| formula | symmetry | case | theory | remark | result |
|---|---|---|---|---|---|
| K3CrH6 | Fm-3m | - | HSE06 | - | E_f -0.26 eV per atom |
| Sc2Zn2Sn | P4/mbm | neutral Sc-on-Zn antisite (ScZn), 30-site supercell, all Δμ = 0 relative to the elemental phases | PET-OMat-S (machine-learned potential) | - | formation enthalpy 1.64 eV |
| Cs2RuF2Br4 | I4/mmm | - | HSE06 | - | lattice parameter along the a axis 7.675 Å; unit cell dimension c 10.45 Å; density ρ 3.909 g/cm³; average nearest-neighbor distance 2.578 Å; mean nearest-neighbour (NN) separation for bromine 2.505 Å |
| G-phase MnAl12 | - | Tl atom occupying an Al lattice site (TlAl), dopant: Tl, 4.17% | PBEsol | - | density of electronic states g(E) within roughly 0.4 eV on either side of the Fermi level 0.323 states/eV per atom |
| PuSb | Fm-3m | (001) surface, 12.3 Å film | HSE06 | - | density of electronic states g(E) within roughly 0.2 eV on either side of the Fermi level 0.119 states/eV per atom; spin polarisation near the Fermi level 72.35 %; highest spin moment of any atom 4.882 μ_B |
| Zr4GaGe7 | C2 | Zn atom occupying a Ga lattice site (ZnGa), on 1 of 4 sublattice sites | r2SCAN+rVV10 | - | density of electronic states g(E) within roughly 0.4 eV on either side of the Fermi level 0.230 states/eV per atom |
| MgCd3Zn2Te4S2 | Cm | - | PBEsol | - | calculated electronic band gap 0.71 eV |
| ordered Sn0.125Ge0.6875Si0.1875 | Pm | neutral Ge vacancy (VGe) (site 2 of 11), 32-site supercell, all Δμ = 0 relative to the elemental phases | MACE-MPA-0 (machine-learned potential) | doubtful: a label or description may not fit the structure that was computed | formation enthalpy 1.12 eV |